First-principles data

Co(CH3C(O)CHC(CH2)O)(acac) adsorbed on Si-terminated CoSi2(111), acac: acetylacetonate by rev-vdW-DF2 => minimum adsorbate–surface Co–Si distance 2.25 Å, shortest bond between an Co atom of the adsorbate and an Co atom of the surface 2.43 Å, minimum adsorbate–surface C–Si distance 2.00 Å, minimum adsorbate–surface O–Si distance 1.77 Å, minimum adsorbate–surface O–Co distance 2.07 Å, longest C-C bond length in the adsorbate 1.51 Å
atomic Co adsorbed on Co/Si-terminated CoSi(100) precovered with 8.5 SiCl per nm², 1.17 nm² cell by rev-vdW-DF2 (remark: the layer rearranges into a higher form than its reference, and a lower one may exist; the search may have missed a lower arrangement of the layer) => minimum adsorbate–surface Co–Si distance 2.17 Å, shortest bond between an Co atom of the adsorbate and an Co atom of the surface 2.53 Å